{"formula": "TiIrCu4", "sg": "F-43m", "xc": "DFT-PBEsol", "direction-averaged Drude plasma frequency [eV]": 3.214, "orientation-averaged ρλ product [10⁻¹⁶ Ω m²]": 11.17, "ν_VRH": 0.337, "polycrystalline longitudinal elastic wave velocity vl [km s⁻¹]": 5.243, "speed of sound (shear waves, polycrystal) [km s⁻¹]": 2.598, "Debye temperature from elastic constants [K]": 376.1}
{"formula": "Hf2Rh", "sg": "I4/mcm", "xc": "DFT-PBEsol", "direction-averaged Drude plasma frequency [eV]": 3.488, "in-plane Drude plasma frequency [eV]": 3.365, "bare c-axis plasma frequency ωp,c [eV]": 3.721, "orientation-averaged ρλ product [10⁻¹⁶ Ω m²]": 11.36, "basal-plane resistivity scaling figure of merit (ρ0λ) [10⁻¹⁶ Ω m²]": 11.30, "product of resistivity and electron mean free path along the c direction [10⁻¹⁶ Ω m²]": 11.49}
{"formula": "Au₄CaSb", "sg": "F-43m, #216", "xc": "DFT-PBEsol", "direction-averaged Drude plasma frequency [eV]": 3.614, "orientation-averaged ρλ product [10⁻¹⁶ Ω m²]": 20.56, "ν_VRH": 0.383, "polycrystalline longitudinal elastic wave velocity vl [km s⁻¹]": 3.407, "speed of sound (shear waves, polycrystal) [km s⁻¹]": 1.484, "Debye temperature from elastic constants [K]": 183.0}
{"formula": "CuNi₄Hf", "sg": "F-43m, #216", "xc": "DFT-PBEsol", "direction-averaged Drude plasma frequency [eV]": 3.764, "orientation-averaged ρλ product [10⁻¹⁶ Ω m²]": 11.82, "ν_VRH": 0.299, "polycrystalline longitudinal elastic wave velocity vl [km s⁻¹]": 5.526, "speed of sound (shear waves, polycrystal) [km s⁻¹]": 2.959, "Debye temperature from elastic constants [K]": 429.0}
{"formula": "Al₂NP", "sg": "P-4m2, #115", "case": "under uniaxial strain of -2.4% in the [100] direction", "xc": "DFT-PBEsol", "direction-averaged Drude plasma frequency [eV]": 2.224, "orientation-averaged ρλ product [10⁻¹⁶ Ω m²]": 51.01, "E_strain [meV/atom]": 3.223, "uniaxial stress (tension positive) [GPa]": -2.892}
{"formula": "TiSc", "sg": "P-6m2, #187", "case": "3/3 SL", "xc": "DFT-r2SCAN", "remark": "doubtful", "direction-averaged Drude plasma frequency [eV]": 2.732, "in-plane Drude plasma frequency [eV]": 2.930, "bare c-axis plasma frequency ωp,c [eV]": 2.286, "orientation-averaged ρλ product [10⁻¹⁶ Ω m²]": 18.71, "basal-plane resistivity scaling figure of merit (ρ0λ) [10⁻¹⁶ Ω m²]": 16.68, "product of resistivity and electron mean free path along the c direction [10⁻¹⁶ Ω m²]": 24.77}
{"formula": "GaRh₂Ta", "sg": "I4/mmm, #139", "xc": "DFT-PBEsol", "remark": "doubtful", "direction-averaged Drude plasma frequency [eV]": 3.120, "in-plane Drude plasma frequency [eV]": 2.054, "basal-plane resistivity scaling figure of merit (ρ0λ) [10⁻¹⁶ Ω m²]": 41.99}
{"formula": "GaZn₂Hf₃", "sg": "P-3m1, #164", "xc": "DFT-PBEsol", "direction-averaged Drude plasma frequency [eV]": 3.857, "in-plane Drude plasma frequency [eV]": 3.880, "bare c-axis plasma frequency ωp,c [eV]": 3.811, "orientation-averaged ρλ product [10⁻¹⁶ Ω m²]": 14.24, "basal-plane resistivity scaling figure of merit (ρ0λ) [10⁻¹⁶ Ω m²]": 14.04, "product of resistivity and electron mean free path along the c direction [10⁻¹⁶ Ω m²]": 14.65}
{"formula": "Zn₂RuSc₂", "sg": "I4/mmm, #139", "xc": "DFT-r2SCAN", "direction-averaged Drude plasma frequency [eV]": 4.573, "in-plane Drude plasma frequency [eV]": 3.900, "bare c-axis plasma frequency ωp,c [eV]": 5.686, "orientation-averaged ρλ product [10⁻¹⁶ Ω m²]": 18.08, "basal-plane resistivity scaling figure of merit (ρ0λ) [10⁻¹⁶ Ω m²]": 26.53, "product of resistivity and electron mean free path along the c direction [10⁻¹⁶ Ω m²]": 11.05}
{"formula": "BaGe₂", "sg": "R-3m, #166", "case": "same cell size and shape as SrGe₂", "xc": "DFT-PBEsol", "remark": "doubtful: two programs disagree under PBEsol", "direction-averaged Drude plasma frequency [eV]": 1.928, "in-plane Drude plasma frequency [eV]": 1.785, "orientation-averaged ρλ product [10⁻¹⁶ Ω m²]": 60.60, "basal-plane resistivity scaling figure of merit (ρ0λ) [10⁻¹⁶ Ω m²]": 67.31}
{"formula": "AgCuAu", "sg": "P3m1, #156", "xc": "DFT-PBEsol", "direction-averaged Drude plasma frequency [eV]": 7.998, "in-plane Drude plasma frequency [eV]": 8.170, "bare c-axis plasma frequency ωp,c [eV]": 7.643, "orientation-averaged ρλ product [10⁻¹⁶ Ω m²]": 9.079, "basal-plane resistivity scaling figure of merit (ρ0λ) [10⁻¹⁶ Ω m²]": 8.817, "product of resistivity and electron mean free path along the c direction [10⁻¹⁶ Ω m²]": 9.653}
{"formula": "MgHfRuPt", "sg": "F-43m", "xc": "DFT-PBEsol", "remark": "doubtful", "direction-averaged Drude plasma frequency [eV]": 2.446}